PBE0-D3(BJ)/SMD//B3LYP-D4 run on aqueous cleavage of the Si-C bond of Si(OH)F2-CH2SiH3 (a cluster model of SiC or SiCO) by water (helped by ethylenediamine), 3 additional explicit water molecules, 1 M etchant, associative mechanism (remark: this method missed its lab check) finished: Gibbs energy barrier at 25 °C (largest rise from the reactants or any minimum reached first) = 131.2 kJ/mol, log10 of the Eyring rate per bond in s⁻¹ (25 °C, 1 mol/L of etchant) = -10.2
r2SCAN-D4/SMD//B3LYP-D4 run on the aqueous cleavage of the Si-Si bond of SiH(OH)-SiH2 in the ring SiH(OH)(SiH2)5 (a cluster model of amorphous silicon) by water, 3 further explicit waters, in pure water, direct path with no adduct (remark: this method missed its lab check) finished: Gibbs energy barrier at 25 °C (largest rise from the reactants or any minimum reached first) = 87.7 kJ/mol, log10 of the Eyring rate per bond in s⁻¹ (25 °C, in pure water) = -2.6
LC-ωPBE-D3(BJ)/SMD//B3LYP-D4 run on oxidative reaction of H2SO5 with the Si–H bond of SiH2(GeH3)–H (a molecular model of SiGe) in aqueous medium, one-step oxidation by 1 molar preassociated etchant with 3 added explicit waters (remark: this method missed its lab check; B3LYP-D4 and ωB97M-V disagree, so the saddle may be misplaced) finished: Gibbs energy barrier at 25 °C (largest rise from the reactants or any minimum reached first) = 160.2 kJ/mol, log10 of the Eyring rate per bond in s⁻¹ (25 °C, 1 mol/L of preassociated etchant) = -15.3
r2SCAN-D4/SMD//B3LYP-D4 run on aqueous cleavage of the Si-N bond of the silicon oxynitride cluster model Si(OSiH3)2(NH2)-NHSiH3 by OH⁻ with N(CH3)4⁺, extra explicit H2O: 3, etchant: 1 mol/L, preassociated, mechanism: associative (remark: this method missed its lab check; probably overstates the barrier, as another protonated group would leave first; ωB97M-V's Si-N barriers are far below those from measured etch rates) finished: Gibbs energy barrier at 25 °C (largest rise from the reactants or any minimum reached first, even off the path) = 44.4 kJ/mol, log10 of the Eyring rate per bond in s⁻¹ (25 °C, 1 mol/L of preassociated etchant) = 5.0
ωB97M-V/C-PCM//B3LYP-D4 run on the aqueous cleavage of the Si-Si bond of Si(SiH3)(OH)2-SiH3 (a cluster model of silicon) by water, 1 further explicit water, in pure water, associative path (remark: this method missed its lab check) finished: Gibbs energy barrier at 25 °C (largest rise from the reactants or any minimum reached first) = 115.9 kJ/mol, log10 of the Eyring rate per bond in s⁻¹ (25 °C, in pure water) = -7.5
PBE0-D3(BJ)/SMD//B3LYP-D4 run on silicon–hydrogen bond cleavage by the OH⁻ ion in water for silicon modeled as a SiH(SiH3)(OH)-H cluster, 3 additional explicit water molecules, 1 M etchant, associative mechanism (remark: this method missed its lab check) finished: Gibbs energy barrier at 25 °C (largest rise from the reactants or any minimum reached first) = 53.6 kJ/mol, log10 of the Eyring rate per bond in s⁻¹ (25 °C, 1 mol/L of etchant) = 3.4
r2SCAN-D4/SMD//B3LYP-D4 run on the aqueous cleavage of the Al-Sb bond of AlCl2(H2O)-SbH2 (a cluster model of AlSb) by HCl, 3 further explicit waters, etchant at 1 mol/L, its parts already together, direct path with no adduct (remark: this method missed its lab check; the metal has fewer neighbors than in many solids, so may react far more easily than its film; the metal may hold too few waters; ωB97M-V's barriers on metals are below measured ones) finished: Gibbs energy barrier at 25 °C (largest rise from the reactants or any minimum reached first) = 62.6 kJ/mol, log10 of the Eyring rate per bond in s⁻¹ (25 °C, 1 mol/L of preassociated etchant) = 1.8
PBE0-D3(BJ)/SMD//B3LYP-D4 run on aqueous Si(NH2)3-N(CH3)SiH3 + HF + H3O⁺ reaction (Si–N cleavage, SiCN cluster model), 3 additional explicit water molecules, 1 M preassociated etchant, alternative associative pathway, not the lowest path found (remark: this method missed its lab check; rough, as a constrained structure stands in for a saddle; ωB97M-V's Si-N barriers are far below those from measured etch rates) finished: Gibbs energy barrier at 25 °C (largest rise from the reactants or any minimum reached first) = 54.3 kJ/mol
r2SCAN-D4/SMD//B3LYP-D4 run on the aqueous cleavage of the Al-N bond of Al(OH)2(H2O)-NH2 (a cluster model of AlN) by water, 3 further explicit waters, in pure water, hydrolysis (remark: this method missed its lab check; the metal has fewer neighbors than in many solids, so may react far more easily than its film; the metal may hold too few waters; ωB97M-V's barriers on metals are below measured ones) finished: Gibbs energy barrier at 25 °C (largest rise from the reactants or any minimum reached first) = 27.2 kJ/mol, log10 of the Eyring rate per bond in s⁻¹ (25 °C, in pure water) = 8.0
LC-ωPBE-D3(BJ)/SMD//B3LYP-D4 run on wet-etch step in which HF in water breaks the Mo-O bond of the MoO3 cluster model MoO2(OH)-OMoO2OH, no additional explicit waters, 1 M etchant, path with the incoming group binding the metal first (remark: this method missed its lab check; the metal has fewer neighbors than in many solids, so may react far more easily than its film; the metal may hold too few waters; ωB97M-V's barriers on metals are below measured ones; forms with a further bridge, which can be much lower, were left out) finished: Gibbs energy barrier at 25 °C (largest rise from the reactants or any minimum reached first) = 42.3 kJ/mol, log10 of the Eyring rate per bond in s⁻¹ (25 °C, 1 mol/L of etchant) = 5.4
r2SCAN-D4/SMD//B3LYP-D4 run on the aqueous cleavage of the Hf-N bond of HfF3-NH2 (a cluster model of the oxidised surface of a nitride of Hf) by HF, 3 further explicit waters, etchant at 1 mol/L, a path on which the metal first binds the new group (remark: this method missed its lab check; the metal has fewer neighbors than in many solids, so may react far more easily than its film; the metal may hold too few waters; ωB97M-V's barriers on metals are below measured ones) finished: Gibbs energy barrier at 25 °C (largest rise from the reactants or any minimum reached first) = 46.0 kJ/mol, log10 of the Eyring rate per bond in s⁻¹ (25 °C, 1 mol/L of etchant) = 4.7
ωB97M-V/SMD//B3LYP-D4 run on water-induced Si–Si bond scission in the SiH(SiH3)2-SiH3 cluster model of silicon in aqueous solution, no-adduct direct mechanism, +1 explicit H2O, neat water (remark: this method missed its lab check; a structure keeps a stray imaginary mode) finished: Gibbs energy barrier at 25 °C (largest rise from the reactants or any minimum reached first) = 163.0 kJ/mol, log10 of the Eyring rate per bond in s⁻¹ (25 °C, in pure water) = -15.8